compound	symmetry	system	functional	ionization potential [eV]
orthorhombic silicon diphosphide	Pbam	2D slab, 1 layer thick	HSE06@PBE	6.1